Task: estimate the HSEsol result for orthorhombic VSn<sub>3</sub>O<sub>8</sub> in Immm.
Answer: max. atomic spin moment m<sub>s</sub> 1.002 Bohr magnetons

Task: estimate the DFT (PBE) result for cubic CaMgCr<sub>4</sub>O<sub>8</sub> in F-43m (remark: not the ground state).
Answer: max. atomic spin moment m<sub>s</sub> 3.102 Bohr magnetons

Q: What does HSE06 hybrid DFT give for a neutral Ge self-interstitial in orthorhombic HfGeTe<sub>4</sub> in Cmc2<sub>1</sub> (36-atom cell)?
A: The max. atomic spin moment m<sub>s</sub> is 0.160 Bohr magnetons.

Task: estimate the DFT-LDA result for beta-TiCl<sub>3</sub> (remark: doubtful: the k-mesh, or the interpolation on it, may be too coarse).
Answer: max. atomic spin moment m<sub>s</sub> 0.036 Bohr magnetons

Q: What does r2SCAN meta-GGA give for a neutral missing N atom (next to 3 In, 1 Sc and 2 Y) in monoclinic YSc<sub>2</sub>In<sub>2</sub>N<sub>5</sub> in C2/m (30-atom cell)?
A: The max. atomic spin moment m<sub>s</sub> is 0.059 Bohr magnetons.

Task: estimate the MS2 result for the (100) facet of orthorhombic MnSeO<sub>3</sub> in Pnma (12.0 Å film) (remark: not the ground state).
Answer: max. atomic spin moment m<sub>s</sub> 4.547 Bohr magnetons

Q: What does HSE03 give for a 2D form of monoclinic CrPS<sub>4</sub> in C2/m (1 layer) (remark: doubtful: the run may have ended in a false, metastable or unconverged electronic or spin state)?
A: The max. atomic spin moment m<sub>s</sub> is 3.050 Bohr magnetons.

Task: estimate the DFT (PBE) result for the (100) surface of CdMnS2 in Pmn21 (8.2 Å film).
Answer: max. atomic spin moment m<sub>s</sub> 4.069 Bohr magnetons

Q: What does r2SCAN meta-GGA give for a neutral missing Ni atom (next to 4 Ni) in Cr23C6-type Ni<sub>23</sub>B<sub>6</sub> (29-atom cell)?
A: The max. atomic spin moment m<sub>s</sub> is 0.821 Bohr magnetons.

Task: estimate the DFT (PBE) result for a neutral Y vacancy (6-fold site) in Y2SSe2 in P-6m2 (under -1% of biaxial strain in the (0001) plane (on the ordered crystal's own axes), 35-atom cell).
Answer: max. atomic spin moment m<sub>s</sub> 0.177 Bohr magnetons

Q: What does DFT (PBE) give for the (010) facet of orthorhombic GdScSi<sub>2</sub> in Amm2 (6.3 Å film)?
A: The max. atomic spin moment m<sub>s</sub> is 7.061 Bohr magnetons.

Q: What does DFT-LDA give for corundum V<sub>2</sub>O<sub>3</sub>?
A: The max. atomic spin moment m<sub>s</sub> is 1.068 Bohr magnetons.
Experimentally, it has an ordered moment of 1.2 μB (for V).